compound	symmetry	system	functional	remark	result
ZrCl3Br	Pmn2_1, No. 31	at the lattice parameters of SnCl3Br	HSE06+D3(BJ)	-	calculated minimum direct band gap 5.135 eV
RuO4	C2/c, No. 15	at 1.5 GPa	HSE06+D3	-	calculated minimum direct band gap 3.808 eV
ordered Zn0.6Hg0.4Te	R3m, No. 160	-	SCAN0	-	calculated minimum direct band gap 1.586 eV
PbGa2Te4	Cccm	-	HSE06	-	calculated minimum direct band gap 1.468 eV
ordered Ca2NCl0.5I0.5	P-6m2, No. 187	at 8 GPa	r²SCAN	-	calculated minimum direct band gap 2.690 eV
AgCuZnSiSe4	I-4	-	SCAN0	-	calculated minimum direct band gap 2.374 eV
Ba3Mg2Cu2Bi4	P-3m1	-	HSE06	-	calculated minimum direct band gap 0.448 eV
Pb2MgSnSe4	P2/m	+0.75% uniaxial strain along [010]	HISS	-	calculated minimum direct band gap 0.279 eV
Hg2ZnSe3	P3m1	at 2 GPa	HSEsol	-	calculated minimum direct band gap 0.398 eV
SnGe5Se5Te	P3m1, No. 156	-	WC	-	calculated minimum direct band gap 0.470 eV
MgGeF4	Amm2, No. 38	-	EV93	-	calculated minimum direct band gap 4.813 eV
SrSnS2	Cm, No. 8	-	HSE06	-	calculated minimum direct band gap 0.856 eV
1T-PtS2	-	+1.12% shear deformation between [1-100] and [0001]	HSE06+D3	-	calculated minimum direct band gap 1.730 eV; strain-induced change in total energy 0.127 meV/atom; shearing stress (τ) 0.217 GPa
MgZn2WO6	R3, No. 146	-	GW (G0W0@HSE06)	-	calculated minimum direct band gap 5.086 eV
Mg2TiO4	P-3m1, No. 164	-	MGGAC	-	calculated minimum direct band gap 5.175 eV
CuInAl3GaO8	R3m, No. 160	-	LDA	doubtful: the gap is so narrow that the bands may be crossed or inverted	calculated minimum direct band gap 0.034 eV